Calculated properties

[HSE06] monoclinic HfO2 (P2_1/c, No. 14), interstitial Ru atom, charge -1, spin 1/2, about C1 symmetry, nucleus: Hf with 7 O at 2.06 to 2.32 Å and 1 Ru at 2.68 Å, 2.68 Å from the atom with the most spin (remark: hardly checked against measurements for such a metal; this charge is never the stable one; the isotropic part lacks core polarization): principal ¹⁷⁷Hf hyperfine value (smallest in size) = 8.09 MHz, principal ¹⁷⁷Hf hyperfine value (middle in size) = 8.59 MHz, principal ¹⁷⁷Hf hyperfine value (largest in size) = 13.1 MHz